formula, system, functional, remark, log10 of the rate constant of crossing the barrier in s⁻¹ (100 °C), log10 of the rate constant of crossing the barrier in s⁻¹ (200 °C), log10 of the rate constant of crossing the barrier in s⁻¹ (300 °C), log10 of the rate constant of crossing the barrier in s⁻¹ (400 °C)
α-cristobalite SiO2(101) with 4.9 single silanols per nm², "reaction O-H* + O-Mg(C5H5)* → (O)2Mg* + CpH (later ligand exchange; following O-H* + MgCp2 → O-Mg(C5H5)* + CpH; the grafted Mg is bonded to one O and one OH of the surface), 1.63 nm² cell", transition-state theory on HSE06-D3(BJ)//r2SCAN+rVV10, r2SCAN+rVV10 missed its lab check on barriers; a lower path may exist; may be largely strain; the products lie above the transition state, 9.4, 10.1, 10.5, 10.9